DFT results

With DFT (PBE), we obtain for the (11-20) surface of CoAg2Sn2 (P-6m2) (8.8 Å film) an electron work function of 4.4 eV.
Calculations on ordered Ga0.25Al0.75P0.5Sb0.5 (P-4m2) with DFT (PBE) yield a cell length a of 4.150 angstrom and a unit cell dimension c of 11.65 angstrom.